Calculated properties

Within HSE06 ΔSCF on r2SCAN geometries, a Zn atom (neighbours O at 1.87, 1.96 and 2.06 Å; H at 1.65 Å; nearest metal Ga at 2.76 Å; 1.65 Å from the defect) at an O vacancy holding one H (charge +1; as H on metal; the missing O was bonded to 2 In and 2 Zn; nearest metals Zn at 1.7 Å, In at 2.3 Å, Zn at 2.4 Å, In at 2.8 Å and Zn at 4.3 Å) in low-density non-crystalline InGaZnO4 (mass density 5.24 g/cm³) (remark: not checked against measurements; a learned potential made the glass; includes a lasting rearrangement of the glass; without the cell's charged background, about 0.2 eV higher per unit of positive charge) is found to have a ΔBE(Zn 2p) relative to the Zn mean in the defect-free film of 0.45 eV.